First-principles data

1. MgZn5O6 in P31m: PBEsol energy of formation -1.67 eV/atom